| formula | space group | functional | r2SCAN electron-phonon coupling constant λ at a doping of 0.05 holes per atom | logarithmic average phonon frequency ω<sub>log</sub> at 0.05 holes per atom in r2SCAN [meV] | r2SCAN superconducting transition temperature from anisotropic theory with 0.05 holes per atom [K] | r2SCAN T<sub>c</sub> for p-type doping of 0.05 holes per atom [K] |
|---|---|---|---|---|---|---|
| In<sub>2</sub>SbP | #122 | r2SCAN | 0.244 | 11.7 | 0.0 | 0.0 |
| HgAg<sub>2</sub>GeSe<sub>3</sub>S | #8 | r2SCAN | 0.521 | 5.2 | 0.8 | 0.7 |